First-principles data

compound	symmetry	system	functional	theoretical band gap [eV]
CN	Pnnm	+0.5% uniaxial strain along [010]	B3LYP	5.75